First-principles data

Stillinger-Weber (force field) gives Hg7SeSTe5 in Cm a transverse sound velocity v_t of the polycrystalline aggregate of 1.391 km/s and a θ_D from the mean sound velocity of 147.4 K.
PET-OMat-S+D3(BJ) (machine-learned potential) gives H₄K₂Na₂SSe₃ in Cm a transverse sound velocity v_t of the polycrystalline aggregate of 1.518 km/s and a θ_D from the mean sound velocity of 182.5 K.
PET-OMat-S (machine-learned potential) gives Cd4Mg2Zn2Se3Te5 in Pm a transverse sound velocity v_t of the polycrystalline aggregate of 1.763 km/s and a θ_D from the mean sound velocity of 186.2 K.
DFT (PBE) predicts that Sc4AlRu3 in Im-3m has a transverse sound velocity v_t of the polycrystalline aggregate of 3.036 km/s and a θ_D from the mean sound velocity of 391.4 K.
MACE-MPA-0 (machine-learned potential) gives YSc2Sb3 in Immm a transverse sound velocity v_t of the polycrystalline aggregate of 2.620 km/s and a θ_D from the mean sound velocity of 288.4 K.
DFT (PBEsol) predicts that ordered Cd₀.₇₅Zn₀.₂₅Te₀.₅Se₀.₅ in Cmm2 has a transverse sound velocity v_t of the polycrystalline aggregate of 1.621 km/s and a θ_D from the mean sound velocity of 175.2 K.
SevenNet-l3i5 (machine-learned potential) gives ordered Cd₀.₂₅Hg₀.₅Zn₀.₂₅S in Amm2 a transverse sound velocity v_t of the polycrystalline aggregate of 1.647 km/s and a θ_D from the mean sound velocity of 188.7 K.
DFT-LDA predicts that ordered AlAs₀.₅Sb₀.₅ in R3m has a transverse sound velocity v_t of the polycrystalline aggregate of 2.903 km/s and a θ_D from the mean sound velocity of 327.7 K.